DFT results

| formula | symmetry | case | method | mean outward shift of the defect site's first shell of neighbours [Å] | largest shift of a host atom [Å] |
|---|---|---|---|---|---|
| ordered Hf0.5Zr0.5C | P4/mmm | neutral vacancy on the Hf sublattice, 32-atom cell | PBEsol | 0.106 | 0.111 |